Computed values

MnLiNaBr4 in #82 by DFT (PBEsol) → Debye temperature (elastic) 85.19 K
Pu4O4ICl3 in I4mm by SevenNet-0 (machine-learned potential) → Debye temperature (elastic) 166.1 K
PdCs2Se2 in #55 by DFT (r2SCAN) → Debye temperature (elastic) 150.4 K
GaZn2LaGe in #44 by DFT (PBEsol) → Debye temperature (elastic) 297.3 K
Al3Co3CuTa2 in #38 by MACE-MPA-0 (machine-learned potential) → Debye temperature (elastic) 361.7 K
CdRb2F4 in #139 by PBEsol+D3 → Debye temperature (elastic) 265.4 K
AcLa in #123 by DFT (PBEsol) → Debye temperature (elastic) 157.3 K
FeNa3SiCO7 in #11 by DFT (r2SCAN) (remark: not the ground state) → Debye temperature (elastic) 420.6 K
GaAu2Te3 in #9 by DFT (PBEsol) → Debye temperature (elastic) 150.7 K
PbSnGe4Si10 in #38 by GFN1-xTB (tight binding) → Debye temperature (elastic) 340.9 K
Sb4Te4SeS3 in #1 by PET-OMAD-S+D3(BJ) (machine-learned potential) → Debye temperature (elastic) 189.9 K
Np4S3O in #221 by SevenNet-l3i5 (machine-learned potential) → Debye temperature (elastic) 232.4 K
ScKSeTe in #160 by DFT (PBEsol) → Debye temperature (elastic) 253.9 K
InAu2SbBi2 in #8 by DFT (r2SCAN) (remark: doubtful: it relaxed to a cell whose proportions differ from the given one's by over 8%) → Debye temperature (elastic) 81.14 K
Cu2BaSi in #59 by DFT (PBEsol) → Debye temperature (elastic) 257.1 K
Cd2HgS2Se in Imm2 by DFT (PBEsol) → Debye temperature (elastic) 185.1 K
Cu6Pt5Pd3Co2 in #1 by PET-OMat-S (machine-learned potential) → Debye temperature (elastic) 268.9 K
KFr3Br2Cl2 in #65 by hybrid DFT (HSE06) → Debye temperature (elastic) 108.7 K
Nb3SiN in #63 by DFT (PBEsol) → Debye temperature (elastic) 554.0 K
Cr5MgTe3Se5 in #8 by SevenNet-0 (machine-learned potential) → Debye temperature (elastic) 252.2 K
In2Cu3Pd4 in #12 by DFT (PBEsol) → Debye temperature (elastic) 261.6 K
ZnMgGeSiAs4 in #82 by DFT (r2SCAN) → Debye temperature (elastic) 336.1 K
Sn2HfMg in #166 by DFT (PBEsol) → Debye temperature (elastic) 254.3 K
Na2CdGeO4 in I-4 by DFT (PBEsol) → Debye temperature (elastic) 307.6 K